Relaxed structures from a DFT study of Au at the Σ17 (410)[001] symmetric tilt grain boundary in fcc Cu

They can include metastable forms and reference structures, such as a clean host or a free molecule. Learned potentials proposed many of the starting structures, and made any amorphous part.

A slab (AuCu161), relaxed in r2SCAN with the first 27 atoms held:
162
Lattice="5.3635 -7.3714 0 5.3635 7.3714 0 0 0 35.94" pbc="T T F"
Cu 3.577 -2.036 16.774
Cu 7.152 -2.036 16.774
Cu 5.364 5.335 16.774
Cu 1.789 -0.191 17.088
Cu 5.364 -0.191 17.088
Cu 8.94 -0.191 17.088
Cu 5.364 -5.777 17.466
Cu 3.577 1.594 17.466
Cu 7.152 1.594 17.466
Cu 3.577 -4.198 18.611
Cu 7.152 -4.198 18.611
Cu 1.789 -2.352 18.621
Cu 5.364 -2.352 18.621
Cu 8.94 -2.352 18.621
Cu 3.577 -0.542 18.62
Cu 7.152 -0.542 18.62
Cu 5.364 3.173 18.611
Cu 5.364 6.829 18.62
Cu 5.364 -5.769 19.77
Cu 3.577 1.602 19.77
Cu 7.152 1.602 19.77
Cu 1.789 -0.186 20.148
Cu 5.364 -0.186 20.148
Cu 8.94 -0.186 20.148
Cu 3.577 -2.028 20.471
Cu 7.152 -2.028 20.471
Cu 5.364 5.343 20.471
Cu 5.374 -6.644 6.452
Cu 3.61 0.71 6.458
Cu 7.137 0.709 6.458
Cu 1.856 2.377 6.817
Cu 5.373 2.407 6.849
Cu 8.891 2.376 6.815
Au 5.373 -3.194 7.011
Cu 3.607 4.133 7.247
Cu 7.139 4.132 7.246
Cu 3.533 -1.483 7.613
Cu 7.213 -1.483 7.612
Cu 5.374 5.869 7.613
Cu 1.792 0.205 8.028
Cu 5.373 0.188 8.041
Cu 8.955 0.204 8.027
Cu 5.373 -5.397 8.516
Cu 3.593 1.973 8.525
Cu 7.153 1.972 8.524
Cu 3.567 -3.645 8.938
Cu 7.18 -3.645 8.938
Cu 5.374 3.732 8.945
Cu 1.791 -1.911 9.366
Cu 5.375 -1.914 9.367
Cu 8.959 -1.911 9.366
Cu 3.582 -0.194 9.806
Cu 7.165 -0.195 9.807
Cu 5.373 7.186 9.807
Cu 1.797 1.54 10.24
Cu 5.373 1.533 10.245
Cu 8.95 1.541 10.24
Cu 5.374 -4.1 10.671
Cu 3.588 3.27 10.675
Cu 7.16 3.27 10.675
Cu 3.585 -2.371 11.102
Cu 7.162 -2.371 11.102
Cu 5.374 5.006 11.11
Cu 1.795 -0.632 11.544
Cu 5.372 -0.636 11.541
Cu 8.949 -0.632 11.544
Cu 5.371 -6.267 11.991
Cu 3.582 1.103 11.988
Cu 7.16 1.103 11.988
Cu 3.583 -4.538 12.42
Cu 7.158 -4.538 12.42
Cu 5.37 2.833 12.42
Cu 5.369 -2.813 12.838
Cu 3.581 4.56 12.839
Cu 7.158 4.56 12.839
Cu 3.581 -1.081 13.27
Cu 7.156 -1.081 13.27
Cu 5.368 6.292 13.274
Cu 1.792 0.664 13.716
Cu 5.368 0.663 13.713
Cu 8.943 0.664 13.716
Cu 5.367 -4.959 14.172
Cu 3.58 2.412 14.171
Cu 7.155 2.413 14.171
Cu 3.578 -3.24 14.589
Cu 7.154 -3.24 14.589
Cu 5.366 4.132 14.589
Cu 1.791 -1.538 15.006
Cu 5.366 -1.538 15.005
Cu 8.941 -1.538 15.006
Cu 5.366 -7.165 15.417
Cu 3.579 0.206 15.415
Cu 7.153 0.207 15.415
Cu 1.79 2.018 15.879
Cu 5.365 2.018 15.878
Cu 8.941 2.018 15.879
Cu 5.365 -3.648 16.419
Cu 3.577 3.723 16.419
Cu 7.152 3.723 16.419
Cu 5.364 -3.642 20.822
Cu 3.576 3.729 20.822
Cu 7.152 3.73 20.822
Cu 1.789 2.025 21.356
Cu 5.365 2.025 21.357
Cu 8.94 2.025 21.356
Cu 5.365 -7.158 21.82
Cu 3.577 0.213 21.82
Cu 7.152 0.213 21.82
Cu 1.789 -1.532 22.237
Cu 5.365 -1.532 22.237
Cu 8.94 -1.532 22.237
Cu 3.577 -3.233 22.649
Cu 7.152 -3.233 22.649
Cu 5.364 4.138 22.649
Cu 5.365 -4.95 23.065
Cu 3.577 2.421 23.065
Cu 7.153 2.421 23.065
Cu 1.79 0.674 23.516
Cu 5.366 0.674 23.516
Cu 8.942 0.674 23.516
Cu 3.579 -1.071 23.969
Cu 7.155 -1.071 23.969
Cu 5.367 6.3 23.969
Cu 5.368 -2.803 24.405
Cu 3.58 4.568 24.405
Cu 7.156 4.568 24.405
Cu 3.582 -4.524 24.818
Cu 7.157 -4.524 24.818
Cu 5.369 2.847 24.818
Cu 5.369 -6.252 25.245
Cu 3.582 1.12 25.245
Cu 7.157 1.12 25.245
Cu 1.794 -0.623 25.694
Cu 5.37 -0.623 25.694
Cu 8.945 -0.623 25.694
Cu 3.582 -2.359 26.143
Cu 7.158 -2.359 26.143
Cu 5.37 5.012 26.143
Cu 5.37 -4.077 26.576
Cu 3.582 3.294 26.576
Cu 7.158 3.294 26.576
Cu 1.793 1.576 26.984
Cu 5.369 1.576 26.984
Cu 8.945 1.576 26.984
Cu 3.581 -0.176 27.401
Cu 7.157 -0.176 27.4
Cu 5.369 7.196 27.401
Cu 1.793 -1.969 27.907
Cu 5.369 -1.969 27.907
Cu 8.945 -1.969 27.907
Cu 3.582 -3.677 28.327
Cu 7.157 -3.677 28.327
Cu 5.37 3.694 28.327
Cu 5.369 -5.401 28.683
Cu 3.581 1.971 28.683
Cu 7.157 1.971 28.683
Cu 1.794 0.257 29.073
Cu 5.369 0.257 29.072
Cu 8.945 0.257 29.072
Cu 3.581 -1.429 29.461
Cu 7.157 -1.43 29.461
Cu 5.369 5.942 29.461
